{"formula": "Li4AsH", "sg": "I41/a, tetragonal", "xc": "PET-MAD-S 1.6 (machine-learned potential)", "C44 [GPa]": 24.31, "ν (Hill average)": 0.269, "vL (polycrystal) [km/s]": 5.020, "polycrystalline transverse sound velocity [km/s]": 2.823, "θD from the mean sound velocity [K]": 377.1}
{"formula": "HfSiC2", "sg": "P63mc, hexagonal", "xc": "PET-OMat-S+D3(BJ) (machine-learned potential)", "C44 [GPa]": 20.93, "ν (Hill average)": 0.360, "vL (polycrystal) [km/s]": 5.676, "polycrystalline transverse sound velocity [km/s]": 2.655, "θD from the mean sound velocity [K]": 377.9}
{"formula": "Sc2CF2", "sg": "P-3m1, trigonal", "xc": "SevenNet-l3i5 (machine-learned potential)", "C44 [GPa]": 25.76, "ν (Hill average)": 0.235, "vL (polycrystal) [km/s]": 5.928, "polycrystalline transverse sound velocity [km/s]": 3.487, "θD from the mean sound velocity [K]": 482.4}
{"formula": "YInAlN3", "sg": "P3m1, trigonal", "xc": "PET-MAD-S 1.6+D3(BJ) (machine-learned potential)", "C44 [GPa]": 107.6}
{"formula": "TaP", "sg": "P-6m2, hexagonal", "xc": "PET-OMat-S (machine-learned potential)", "C44 [GPa]": 192.7, "ν (Hill average)": 0.236, "vL (polycrystal) [km/s]": 5.760, "polycrystalline transverse sound velocity [km/s]": 3.387, "θD from the mean sound velocity [K]": 444.1}
{"formula": "Mn4InAlC2", "sg": "P-6m2, hexagonal", "xc": "PET-OMat-S (machine-learned potential)", "C44 [GPa]": 81.44}
{"formula": "NiFe2Co", "sg": "P-6m2", "xc": "PET-OMat-S (machine-learned potential)", "C44 [GPa]": 38.94, "ν (Hill average)": 0.346, "vL (polycrystal) [km/s]": 4.735, "polycrystalline transverse sound velocity [km/s]": 2.297, "θD from the mean sound velocity [K]": 343.4}
{"formula": "LaIn2Sn", "sg": "P4/mmm, tetragonal", "xc": "PET-MAD-S 1.6 (machine-learned potential)", "C44 [GPa]": 27.62, "ν (Hill average)": 0.249, "vL (polycrystal) [km/s]": 3.171, "polycrystalline transverse sound velocity [km/s]": 1.833, "θD from the mean sound velocity [K]": 202.8}
{"formula": "Na2Mg3Te4", "sg": "P-43m, cubic", "xc": "LDA", "C44 [GPa]": 7.99}
{"formula": "Ag2CuSn", "sg": "P3m1, trigonal", "xc": "MACE-MPA-0 (machine-learned potential)", "C44 [GPa]": 19.60, "ν (Hill average)": 0.403, "vL (polycrystal) [km/s]": 3.155, "polycrystalline transverse sound velocity [km/s]": 1.273, "θD from the mean sound velocity [K]": 161.3}
{"formula": "Ga3Al2As4P", "sg": "R3m, rhombohedral", "xc": "PET-OMat-S (machine-learned potential)", "C44 [GPa]": 35.95, "ν (Hill average)": 0.243, "empirically predicted hardness HV [GPa]": 6.126, "vL (polycrystal) [km/s]": 5.290, "polycrystalline transverse sound velocity [km/s]": 3.084, "θD from the mean sound velocity [K]": 357.5}
{"formula": "Tl3BiSe3", "sg": "R3m, rhombohedral", "xc": "SevenNet-l3i5 (machine-learned potential)", "C44 [GPa]": 2.67, "ν (Hill average)": 0.357, "vL (polycrystal) [km/s]": 1.411, "polycrystalline transverse sound velocity [km/s]": 0.665, "θD from the mean sound velocity [K]": 69.53}
{"formula": "Zr4InAlN2", "sg": "P-6m2, hexagonal", "xc": "PET-OMAD-S (machine-learned potential)", "C44 [GPa]": 86.11}
{"formula": "B2 VRu", "sg": "Pm-3m, cubic", "xc": "r2SCAN", "C44 [GPa]": 101.1, "ν (Hill average)": 0.358, "vL (polycrystal) [km/s]": 6.329, "polycrystalline transverse sound velocity [km/s]": 2.973, "θD from the mean sound velocity [K]": 418.9}
{"formula": "CsAgF2", "sg": "P4/mmm, tetragonal", "xc": "PET-MAD-S 1.6 (machine-learned potential)", "C44 [GPa]": 5.40}
{"formula": "Sc2YAlO6", "sg": "R3, rhombohedral", "xc": "MACE-MPA-0 (machine-learned potential)", "C44 [GPa]": 77.46, "ν (Hill average)": 0.301, "vL (polycrystal) [km/s]": 8.003, "polycrystalline transverse sound velocity [km/s]": 4.269, "θD from the mean sound velocity [K]": 623.4}